DFT results

crystal	space group	method	remark	result
Sr3ZrTi2O9	P-3m1, trigonal	rigid-ion Morse (force field)	-	lowest optical phonon at the zone centre (negative if imaginary) 109.1 cm⁻¹
Sc3BiN	Pm-3m	DFT (PBEsol)	-	lowest optical phonon at the zone centre (negative if imaginary) 133.7 cm⁻¹
Ba6Zn5O15	R32, rhombohedral	SevenNet-0 (machine-learned potential)	-	lowest optical phonon at the zone centre (negative if imaginary) -58.27 cm⁻¹
Co2PtPd	Pmmm, orthorhombic	EAM (force field)	-	lowest optical phonon at the zone centre (negative if imaginary) 87.41 cm⁻¹
GeGaSbSe	P3m1, trigonal	BEEF-vdW	-	lowest optical phonon at the zone centre (negative if imaginary) 51.94 cm⁻¹
MgZn2SeTe2	P3m1, trigonal	r2SCAN meta-GGA	-	lowest optical phonon at the zone centre (negative if imaginary) 40.46 cm⁻¹
TiVCSi	P-3m1	PET-OMAD-S (machine-learned potential)	-	lowest optical phonon at the zone centre (negative if imaginary) 128.7 cm⁻¹
TiMnIrNi	P4_2/mmc, tetragonal	DFT (PBEsol)	doubtful: it relaxed to a cell whose proportions differ from the given one's by over 8%	lowest optical phonon at the zone centre (negative if imaginary) 112.1 cm⁻¹
Ga2ScAlO6	C2/m, monoclinic	SevenNet-0+D3(BJ) (machine-learned potential)	-	lowest optical phonon at the zone centre (negative if imaginary) -86.05 cm⁻¹
MgCd2ZnS4	P-42m	GAM	-	lowest optical phonon at the zone centre (negative if imaginary) 54.39 cm⁻¹; mean electronic relative permittivity 4.920; long-wavelength refractive index (mean over directions) 2.218
Co3Bi	I4/mmm	DFT (PBEsol)	-	lowest optical phonon at the zone centre (negative if imaginary) 136.3 cm⁻¹
Zr2Au4Zn3	C2/m	PET-MAD-S 1.6 (machine-learned potential)	-	lowest optical phonon at the zone centre (negative if imaginary) 28.78 cm⁻¹